SnSi5N8 (space group I-4)
functional: PBEsol
ρ_calc: 4.218 g/cm3
nearest-neighbor distance averaged over all atoms: 1.757 Å
length of lattice vector a: 6.608 Å
cell parameter along the c axis: 6.693 Å
mean bond length between the Sn site and its 4 nearest neighbours: 1.981 Å

TaPdNi2 (space group P4/mmm)
functional: PBEsol
ρ_calc: 12.88 g/cm3
nearest-neighbor distance averaged over all atoms: 2.599 Å
length of lattice vector a: 3.888 Å
cell parameter along the c axis: 3.451 Å
mean bond length between the Pd site and its 12 nearest neighbours: 2.649 Å

Fe5Ge3 (space group I4/mcm)
functional: r2SCAN
ρ_calc: 8.044 g/cm3
nearest-neighbor distance averaged over all atoms: 2.421 Å
length of lattice vector a: 9.225 Å
cell parameter along the c axis: 4.824 Å
average first-shell bond length around the Fe site: 2.629 Å

Cr3Si-type PtV3, (001)-plane biaxial strain: +2%
functional: r2SCAN
ρ_calc: 10.24 g/cm3
nearest-neighbor distance averaged over all atoms: 2.467 Å
smallest first-neighbour distance of platinum: 2.667 Å
longest Pt–X distance (X = first-shell neighbor): 2.725 Å
(001) out-of-plane strain: -1.213 %